Calculated properties

The point defect N_i in alpha-Al2O3 (charge 0, spin 1/2, about C1 symmetry, nucleus: Al with 5 O at 1.83 to 2.08 Å and 1 N at 1.92 Å, 1.92 Å from the atom with the most spin) was studied in DD-PBE0 on HSE06 geometries, where its ²⁷Al nuclear quadrupole coupling constant (NQCC) equals -9.32 MHz and its ∫(ρ↑ − ρ↓) dV over the atom's Voronoi cell equals -0.003 electrons.
The point defect V_Al in wurtzite AlN [P63mc] (charge 0, spin 3/2, about C3v symmetry, nucleus: Al with 4 N at 1.86 to 1.91 Å, 3.13 Å from the atom with the most spin, mean of 3 alike) was studied in HSE06, where its ²⁷Al nuclear quadrupole coupling constant (NQCC) equals 4.05 MHz, its quadrupole asymmetry parameter equals 0.67, its ∫(ρ↑ − ρ↓) dV over the atom's Voronoi cell equals -0.002 electrons, its s-orbital spin population in the atom's PAW sphere equals -0.002 electrons, its Np↑ − Np↓ in the atom's PAW sphere equals -0.003 electrons and its d-orbital spin population in the atom's PAW sphere equals 0.003 electrons.